{"formula": "ordered Ta1.5Nb0.5O5", "sg": "Cm", "xc": "DFT-r2SCAN", "energy of mixing from Ta2O5 and Nb2O5 in the Cmmm structure [meV/atom]": -0.190}
{"formula": "ordered Ta0.5Nb1.5O5", "sg": "Cm", "xc": "DFT-PBE", "remark": "doubtful: it includes the strain energy of another functional's geometry", "energy of mixing from Ta2O5 and Nb2O5 in the Cmmm structure [meV/atom]": -0.459}